Calculated properties

Compound; System; Theory; Remark; Initial-state contribution to the Sn 3d XPS binding-energy shift from the pristine crystal, averaged over 2 atoms 3.2 Å from the defect centre [eV]; Initial-state contribution to the Sn 3d XPS binding-energy shift from the pristine crystal, averaged over 3 atoms 3.7 Å from the defect centre [eV]
tetragonal rutile SnO2; silver replacing tin, charge state +1; r²SCAN; such values missed their lab check, which had only other elements; 0.35; 0.32